Computed values

According to DFT (PBEsol), Ti3VO6 (R3) has a formation enthalpy of -2.89 eV per atom.